Simulation summary

r2SCAN ΔSCF on HSE06 geometries run on amorphous SiO2 on an amorphous InGaZnO4 substrate, O atom (bonded to 1 Si at 1.60 Å and 1 In at 2.01 Å with an angle of 136°; 1.5 Å from the defect's centre; 1.1 Å into the amorphous SiO2 from the interface) at interstitial H (charge +1; at the interface) in a stack (remark: atoms' shifts narrowly missed their lab check; one small model of the interface; includes a wider rearrangement of the stack; includes this model's interface dipole) finished: O 1s core-level shift with respect to the mean binding energy in the interior of a-InGaZnO4 without the defect = 1.04 eV
r2SCAN ΔSCF on r2SCAN+rVV10 geometries run on OH-terminated α-cristobalite SiO2(101) bearing 4.9 single Si–OH groups per square nanometer, O atom (in C4H12NOSi; bonded to C and Si; accepting an H bond from O) of the adsorbed product of the step O-SiMe2(NMe2)* + N2O → O-SiMe(NMe2)(OMe)* + N2 (earlier: SiMe2(NMe2)2 binds at O-H and loses NMe2 as HNMe2), adsorbate coverage of 0.61 per nm² (remark: not checked against measurements; the product may have lower forms) finished: ΔE_B(O 1s) relative to N-bonded O in N2O gas = -3.44 eV, O 1s BE shift, initial-state part (reference: O bonded to N in gas-phase N2O) = -1.77 eV, electronic relaxation part of the oxygen 1s XPS shift, referenced to O attached to N in N2O vapour = -1.67 eV
HSE06 ΔSCF on r2SCAN geometries run on amorphous InGaZnO4 of low density (4.75 g/cm³), O atom (neighbours Ga at 1.82 Å (which has 4 O), Zn at 1.98 Å (4 O), In at 2.04 Å (5 O); 2.95 Å from the defect) at interstitial H (charge -1; as H on metal; nearest metals In at 1.8 Å, Ga at 2.8 Å, In at 3.1 Å, In at 3.1 Å and Zn at 3.2 Å) (remark: not checked against measurements; a learned potential made the glass; usually not the lowest form at this charge; without the cell's charged background, about 0.2 eV higher per unit of positive charge) finished: O 1s XPS binding energy shift vs. the mean over O atoms in the defect-free film = -0.75 eV
r2SCAN ΔSCF run on amorphous indium zinc oxide with an atomic In:Zn ratio of 1:1, O atom (neighbours Zn at 1.93 Å (which has 4 O), In at 2.19 Å (4 O), In at 2.31 Å (6 O), In at 2.36 Å (7 O); 3.24 Å from the defect) at interstitial H (charge -1; as H on metal; nearest metals In at 1.8 Å, Zn at 2.3 Å, Zn at 2.7 Å, Zn at 2.9 Å and Zn at 3.0 Å) (remark: not checked against measurements; a learned potential made the glass; usually not the lowest form at this charge; includes a lasting rearrangement of the glass; without the cell's charged background, about 0.2 eV higher per unit of positive charge) finished: O 1s XPS binding energy shift vs. the mean over O atoms in the defect-free film = -0.52 eV